First-principles data

Crystal & Space group & System & Functional & Remark & dNN(V), bulk, q = +1 [Å] & Löwdin atomic charge on V in the bulk (q = +1) [e] \\
\hline
cubic silicon carbide & F-43m & Si-site V impurity at the Lomer edge dislocation with C core, Burgers vector 1/2⟨110⟩, line along ⟨110⟩, glide plane (001), core structure: 5/7 ring, one defect per 12.3 Å of line & r2SCAN & the crystal between the cell's cores is strongly sheared & 1.92 & 1.18 \\